DFT results

- α-cristobalite SiO2(101) with 4.9 single silanols per nm², band of the rock of CH3 bonded to C (mixed with the skeletal bend at CH bonded to two C and O; the 5th highest in wavenumber of 5 such; 2 modes per cell) at the reacting site after the step O-H* + Hf(OiPr)4 → O-Hf(OiPr)3* + iPrOH, 1.6 nm² cell: DFT-PBEsol (remark: not checked against measurements; another conformer than in r2SCAN+rVV10; the product may have lower forms; less sure, as it couples to atoms that were held) infrared intensity (per cell, field normal to the surface) 11 km/mol
- H-passivated Si(001)-2×1, band of the bend of SiH bonded to three Si (2 modes per cell) at the reacting site before the step H* + H* → H2(g) (at neighbouring atoms of two dimers in one row (Si-H and Sn-H)), lateral cell size 2.4 nm²: rev-vdW-DF2 (remark: not checked against measurements) infrared intensity (per cell, field normal to the surface) 0.2 km/mol